formula, space group, case, theory, remark, result
a-InGaZnO (In:Ga:Zn = 1:4:1), -, "Ga atom (bonded to 5 O; 3.81 Å from the defect) at interstitial H (charge +1; as a hydroxyl; nearest metals Ga at 2.3 Å, Zn at 2.5 Å, Ga at 2.5 Å, Ga at 2.5 Å and Zn at 2.8 Å)", r2SCAN, "not checked against measurements; a learned potential made the glass; without the cell's charged background, about 0.2 eV higher per unit of positive charge; with the core hole its sign may differ", initial-state Ga 1s binding-energy shift (relative to its element's mean in the defect-free film) 0.42 eV; initial-state Ga 1s binding-energy shift (relative to the same atom without the defect) 0.00 eV
"free-standing ZrO₂ slab (parent phase: polar orthorhombic Pca21, orientation: (011), cation layers: 8)", -, "polar axis [001], adsorbed species: OH⁻ (positive face) and H⁺ (negative face), 1 each per 38 Å²", r²SCAN+rVV10, not checked against measurements, effective coordination number in cation layer 1 (counted from the polarization's positive face) 5.6; effective coordination number in cation layer 2 (counted from the polarization's positive face) 6.5; effective coordination number in cation layer 3 (counted from the polarization's positive face) 6.8; effective coordination number in cation layer 4 (counted from the polarization's positive face) 6.7; effective coordination number in cation layer 5 (counted from the polarization's positive face) 6.7; effective coordination number in cation layer 6 (counted from the polarization's positive face) 6.7
the gas-phase dissociative ionization e⁻ + SeH(vinyl) → Se(vinyl)⁺ (rearranged) + H + 2 e⁻, -, -, r²SCAN-D4//ωB97X-D3(BJ), not checked against measurements; a ground state's spin is unsure, thermochemical threshold energy at 0 K 11.51 eV
neutral Si–N bond hydrolysis in Si(OH)₃–NHSi(CH₃)₃ (SiCN cluster model) in water, -, "pure water, 3 explicit water molecules added, via the associative pathway", ωB97M-V/C-PCM//B3LYP-D4, this method missed its lab check, "Gibbs energy of the reactant complex relative to the separated reactants (25 °C) 16.1 kJ/mol; Gibbs energy of the first transition state relative to the separated reactants (Si-O forms and 2 H transfers, 25 °C) 81.0 kJ/mol; Gibbs energy of the intermediate relative to the separated reactants (adduct, 25 °C) 29.6 kJ/mol; Gibbs energy of the second transition state relative to the separated reactants (Si-N breaks, 25 °C) 26.5 kJ/mol; Gibbs energy of the product complex relative to the separated reactants (25 °C) -20.6 kJ/mol"
bare TiN(100) slab, -, "reaction acetone → C3H5O* + H* (by C-H scission, with the H going to the surface's N), 1.16 nm² supercell", r²SCAN+rVV10, its electronic state is in doubt, H-N distance at the transition state (a bond that the reaction forms) 1.32 Å; C-H distance at the transition state (a bond that the reaction breaks) 1.43 Å; lower bound on the transition state's imaginary frequency 1300 cm-1
Dy2O3, Ia-3, B on O's site, DD-RSH-CAM, -, "distance from the B atom to its nearest neighbour, O (charge +5) 1.47 Å; displacement of the B atom from the lattice site (charge +5) 2.66 Å; distance from the B atom to its nearest neighbour, O (charge +4) 1.48 Å; displacement of the B atom from the lattice site (charge +4) 2.77 Å; distance from the B atom to its nearest neighbour, O (charge +3) 1.39 Å; displacement of the B atom from the lattice site (charge +3) 2.25 Å"
CH₃N(CH₂)CH₃* → CH₃N(CH)CH₃* + H* on Cu(111), -, -, rev-vdW-DF2, this method missed its lab check, activation barrier from the adsorbed reactant 1.09 eV
Rh on Ru's site in amorphous Ru70Ta30, -, mean over sites, r2SCAN, this method missed its lab check; a learned potential made the glass; sites were chosen for an easy hop of the host's atom, activation energy of the vacancy hop relative to Ru's own (barrier difference less binding) -0.16 eV
Cp adsorbed on Si-terminated C49-TiSi2(021) (axes a < c < b), -, -, r²SCAN+rVV10//rev-vdW-DF2, the same calculation in rev-vdW-DF2 missed its lab check, formation energy (against CH4(g) and H2(g)) 5.96 eV
gas-phase dissociative electron attachment e⁻ + GaMe2(dmp) → GaMe2 + dmp⁻, -, dmp: 3-dimethylaminopropyl, ωB97M-V//ωB97X-D3(BJ), not checked against measurements, thermochemical threshold energy at 0 K 3.80 eV
w-AlN, -, "Zr–vacancy pair moving on the Al sublattice, path: the lowest for long-range travel, charge -2", r2SCAN, a rival form or path lies close; not checked against measurements, migration volume (positive if pressure raises the barrier) 2.8 Å³; slope of the migration barrier with tensile biaxial strain in the (001) plane 93 meV/%; slope of the migration barrier with tensile strain under uniaxial stress along [100] (minimum over orientations) 20 meV/%; slope of the migration barrier with tensile strain under uniaxial stress along [100] (maximum over orientations) 43 meV/%
hexagonal BaZnPb, P6₃/mmc, relaxed using the r2SCAN functional, r²SCAN + Boltzmann transport with a constant relaxation time, this method missed its lab check on Hall coefficients for a constant mean free path; a component's sign depends on the scattering that is assumed; so anisotropic that a polycrystal's value can lie far from the mean, ordinary weak-field Hall coefficient at 295 K (negative if electron-like) (field along a) 11.6 ×10⁻¹⁰ m³/C; ordinary weak-field Hall coefficient at 295 K (negative if electron-like) (field along c) -317 ×10⁻¹⁰ m³/C; ordinary weak-field Hall coefficient at 295 K (negative if electron-like) (averaged over directions) -98.0 ×10⁻¹⁰ m³/C